Calculated properties

Q: What does r2SCAN+SOC give for pyrite-type palladium diselenide?
A: The density of states within about 0.4 eV of the Fermi energy is 0.558 states/eV per atom.

Q: What does HSE06 give for the (100) orthorhombic Cu2GeSe2Te surface [Imm2] (8.1 Å thin film) (remark: doubtful: this k-mesh is coarse for a metal)?
A: The electron affinity (EA) is 4.88 eV.

Q: What does v2-sregTM give for a neutral Zr-on-Ru antisite defect in tetragonal Zr2RuGe2 [P4/mbm] (30-site supercell)?
A: The density of states within about 0.4 eV of the Fermi energy is 0.535 states/eV per atom.

Q: What does r2SCAN give for a freestanding sheet of orthorhombic ordered Ge0.4Si0.6C [Imm2] (1 layer thick)?
A: The density of states within about 0.2 eV of the Fermi energy is 0.113 states/eV per atom.